{"compound": "elemental silicon", "system": "point defect Re_i, charge 0, spin 1/2, about D2 symmetry, nucleus: Si with 4 Si at 2.35 to 2.39 Å and 1 Re at 2.72 Å, 2.72 Å from the atom with the most spin, mean of 2 alike, the higher in axial coupling's size of 2 such", "method": "PBEsol on HSE06 geometries", "remark": "not a gapped ground state in this method; rough, as it's sensitive to the k-mesh; the isotropic part lacks core polarization", "isotropic ²⁹Si hyperfine coupling a [MHz]": 4.05, "axial ²⁹Si hyperfine coupling b (A∥ = a + 2b) [MHz]": -0.11}
{"compound": "4H-carborundum", "system": "point defect Ir_i, 4H polytype, charge +2, spin 1/2, about Cs symmetry, nucleus: Si with 4 C at 1.77 to 2.05 Å and 1 Ir at 2.20 Å, 2.2 Å from the atom with the most spin, mean of 2 alike", "method": "r2SCAN on HSE06 geometries", "remark": "this charge is never the stable one; sensitive to the k-mesh; the isotropic part lacks core polarization", "isotropic ²⁹Si hyperfine coupling a [MHz]": -9.57, "axial ²⁹Si hyperfine coupling b (A∥ = a + 2b) [MHz]": -6.94}